Q: What does HISS give for an O vacancy near the interface of SiO2 on relaxed Si0.25Ge0.75(001) (2.9 Å into the amorphous SiO2 from interface 2, at a site bonded to 2 Si) (remark: one site in one model; shallow levels aren't counted)?
A: The defect charge q stable over the whole Si0.25Ge0.75 bandgap is 0.00 e.